Simulation summary

Task: estimate the r2SCAN shifted to the HSE06 gap+SOC result for GaLiPo2 in I-42d, tetragonal.
Answer: refractive index at long wavelengths 3.18, electronic permittivity 10.1, refractive index at 589 nm 3.18, birefringence at long wavelengths 0.117, birefringence at 589 nm 0.089 and onset of direct absorption at 1 per μm 0.77 eV

Task: estimate the r2SCAN+rVV10 shifted to the HSE06 gap result for UBaTl2Cl8 in Pmmm, orthorhombic.
Answer: refractive index at long wavelengths 1.87, electronic permittivity 3.49, refractive index at 589 nm 1.92, birefringence at long wavelengths 0.032, birefringence at 589 nm 0.030 and onset of direct absorption at 1 per μm 2.68 eV

Task: estimate the r2SCAN shifted to the HSE06 gap result for HfZn2O4 in C2/m, monoclinic.
Answer: refractive index at long wavelengths 1.90, electronic permittivity 3.62, refractive index at 589 nm 1.93, birefringence at long wavelengths 0.054, birefringence at 589 nm 0.056 and Abbe number 39

Task: estimate the r2SCAN+rVV10 shifted to the HSE06 gap result for TiRb2I4F2 in C2/m, monoclinic.
Answer: refractive index at long wavelengths 2.05, electronic permittivity 4.19, refractive index at 589 nm 2.74, birefringence at long wavelengths 0.411, birefringence at 589 nm 1.591 and onset of direct absorption at 1 per μm 2.05 eV

Q: What does r2SCAN+rVV10 shifted to the HSE06 gap give for C14H16N2O2S4 in P21/c, monoclinic?
A: The refractive index at long wavelengths is 1.96, the electronic permittivity is 3.83, the refractive index at 589 nm is 2.13, the birefringence at long wavelengths is 0.333, the birefringence at 589 nm is 0.576 and the Abbe number is 4.0.

Task: estimate the r2SCAN shifted to the HSE06 gap result for ordered Cs0.5Na0.5H in P4/nmm, tetragonal.
Answer: refractive index at long wavelengths 1.69, electronic permittivity 2.84, refractive index at 589 nm 1.74, birefringence at long wavelengths 0.014, birefringence at 589 nm 0.018 and Abbe number 18

Q: What does r2SCAN+U shifted to the HSE06 gap give for V2SiO4 in Pnma, orthorhombic?
A: The refractive index at long wavelengths is 1.88, the electronic permittivity is 3.52, the refractive index at 589 nm is 1.91, the birefringence at long wavelengths is 0.031, the birefringence at 589 nm is 0.037 and the Abbe number is 32.

Q: What does r2SCAN+rVV10 shifted to the HSE06 gap give for Cs2Ge3Br8 in C2/m, monoclinic?
A: The refractive index at long wavelengths is 2.05, the electronic permittivity is 4.20, the refractive index at 589 nm is 2.15, the birefringence at long wavelengths is 0.048, the birefringence at 589 nm is 0.063 and the Abbe number is 14.

Q: What does r2SCAN shifted to the HSE06 gap give for AgRhS2O8 in C2/m, monoclinic?
A: The refractive index at long wavelengths is 1.92, the electronic permittivity is 3.69, the refractive index at 589 nm is 1.99, the birefringence at long wavelengths is 0.096, the birefringence at 589 nm is 0.140 and the Abbe number is 14.

Q: What does r2SCAN+rVV10 shifted to the HSE06 gap give for Ba4O3 in P-43m?
A: The refractive index at long wavelengths is 3.95, the electronic permittivity is 15.6, the refractive index at 589 nm is 0.78, the onset of direct absorption at 1 per μm is 0.72 eV, the calculated onset above band gap is 0.27 eV and the onset of direct absorption at 10 per μm is 0.72 eV.

Q: What does r2SCAN+rVV10 shifted to the HSE06 gap give for rubidium germanium bromide in Pna21, orthorhombic?
A: The refractive index at long wavelengths is 2.07, the electronic permittivity is 4.27, the refractive index at 589 nm is 2.22, the birefringence at long wavelengths is 0.042, the birefringence at 589 nm is 0.074 and the onset of direct absorption at 1 per μm is 2.57 eV.

Q: What does r2SCAN shifted to the HSE06 gap give for Nb2CuLaO7Br in P4/mmm, tetragonal?
A: The refractive index at long wavelengths is 2.32, the electronic permittivity is 5.41, the refractive index at 589 nm is 2.67, the birefringence at long wavelengths is 0.113, the birefringence at 589 nm is 0.398 and the onset of direct absorption at 1 per μm is 1.88 eV.

Task: estimate the r2SCAN+rVV10 shifted to the HSE06 gap result for Rb2Fr3Br5 in C2/m, monoclinic.
Answer: refractive index at long wavelengths 1.64, electronic permittivity 2.69, refractive index at 589 nm 1.66, birefringence at long wavelengths 0.002, birefringence at 589 nm 0.002 and Abbe number 37

Task: estimate the r2SCAN shifted to the HSE06 gap+SOC result for BiNaFr2Br6 in Fm-3m, cubic.
Answer: refractive index at long wavelengths 1.97, electronic permittivity 3.89, refractive index at 589 nm 2.08, Abbe number 10, onset of direct absorption at 1 per μm 3.35 eV and calculated onset above band gap 0.27 eV

Q: What does r2SCAN+rVV10 shifted to the HSE06 gap give for NaSnBrCl2 in P21/m?
A: The refractive index at long wavelengths is 2.05, the electronic permittivity is 4.18, the refractive index at 589 nm is 2.14, the birefringence at long wavelengths is 0.091, the birefringence at 589 nm is 0.111 and the Abbe number is 14.

Task: estimate the r2SCAN shifted to the HSE06 gap result for Pm(SeO3)F in P21/m.
Answer: refractive index at long wavelengths 1.69, electronic permittivity 2.85, refractive index at 589 nm 1.71, birefringence at long wavelengths 0.173, birefringence at 589 nm 0.186 and Abbe number 43

Q: What does r2SCAN shifted to the HSE06 gap give for MgZnSi2P4 in I-4?
A: The refractive index at long wavelengths is 2.89, the electronic permittivity is 8.37, the refractive index at 589 nm is 3.17, the birefringence at long wavelengths is 0.009, the birefringence at 589 nm is 0.024 and the onset of direct absorption at 1 per μm is 2.80 eV.

Q: What does r2SCAN shifted to the HSE06 gap+SOC give for Ca5SrTe6 in C2/m, monoclinic?
A: The refractive index at long wavelengths is 2.41, the electronic permittivity is 5.82, the refractive index at 589 nm is 2.60, the birefringence at long wavelengths is 0.000, the birefringence at 589 nm is 0.000 and the onset of direct absorption at 1 per μm is 3.09 eV.

Q: What does r2SCAN+rVV10 shifted to the HSE06 gap give for CsTaPS6 in P21/c?
A: The refractive index at long wavelengths is 2.38, the electronic permittivity is 5.65, the refractive index at 589 nm is 2.58, the birefringence at long wavelengths is 0.178, the birefringence at 589 nm is 0.276 and the onset of direct absorption at 1 per μm is 2.64 eV.

Q: What does r2SCAN+rVV10 shifted to the HSE06 gap give for C11H19NO4 in P1?
A: The refractive index at long wavelengths is 1.58, the electronic permittivity is 2.48, the refractive index at 589 nm is 1.59, the birefringence at long wavelengths is 0.091, the birefringence at 589 nm is 0.096 and the Abbe number is 64.

Task: estimate the r2SCAN+rVV10 shifted to the HSE06 gap result for BaSrSn2Se4 in P2/m.
Answer: refractive index at long wavelengths 2.92, electronic permittivity 8.50, refractive index at 589 nm 3.38, birefringence at long wavelengths 0.090, birefringence at 589 nm 0.156 and onset of direct absorption at 1 per μm 2.06 eV

Task: estimate the r2SCAN shifted to the HSE06 gap result for Ag5O10P2 in P-1, triclinic.
Answer: refractive index at long wavelengths 2.94, electronic permittivity 8.65, refractive index at 589 nm 2.39, birefringence at long wavelengths 1.730, birefringence at 589 nm 1.714 and onset of direct absorption at 1 per μm 1.52 eV

Q: What does r2SCAN shifted to the HSE06 gap give for AlCuAgF6 in P-31c, trigonal?
A: The refractive index at long wavelengths is 1.51, the electronic permittivity is 2.28, the refractive index at 589 nm is 1.54, the birefringence at long wavelengths is 0.055, the birefringence at 589 nm is 0.066 and the Abbe number is 17.

Q: What does r2SCAN shifted to the HSE06 gap give for Y3TlK4O8 in R-3m, rhombohedral?
A: The refractive index at long wavelengths is 1.89, the electronic permittivity is 3.57, the refractive index at 589 nm is 1.94, the birefringence at long wavelengths is 0.101, the birefringence at 589 nm is 0.118 and the Abbe number is 22.